## a-SiO2 surface at a coverage of 4.1 OH/nm², band of the rock of CH3 bonded to C (mixed with the rock of CH3 bonded to N; the highest in wavenumber of 3 such; 3 modes per cell) at the reacting site before the step O-H* + O-Hf(NEtMe)3* → (O)2Hf(NEtMe)2* + HNEtMe (earlier: Hf(NEtMe)4 binds at O-H and loses NEtMe as HNEtMe), simulation cell of 1.5 nm²
GGA-PBEsol results
remark: not checked against measurements; one small patch, and a learned potential made the glass
infrared intensity (per cell, field normal to the surface): 6.3 km/mol

## bare p(2x2) Si(100) slab with buckled Si–Si dimers, band of the C-H stretch of CH2 bonded to C and N (mixed with the symmetric C-H stretch of CH3 bonded to N; the lower in wavenumber of 2 such; 2 modes per cell) at the reacting site after the step Hf(NEtMe)4 → Hf(NEtMe)3* + NEtMe*, simulation cell of 1.2 nm²
GGA-PBEsol results
remark: not checked against measurements; the product may have lower forms
infrared intensity (per cell, field normal to the surface): 16 km/mol

## β-phase Si3N4 (0001) surface with areal densities of 6.0 NH2/nm² and 6.0 NH/nm², band of the rock of CH3 bonded to C (the 2nd highest in wavenumber of 3 such; 2 modes per cell) at the reacting site after the step N-H* + Hf(NEtMe)4 → N-Hf(NEtMe)3* + HNEtMe, simulation cell of 1.5 nm²
GGA-PBEsol results
remark: not checked against measurements; the product may have lower forms; rough, from few k-points
infrared intensity (per cell, summed over both in-plane directions): 61 km/mol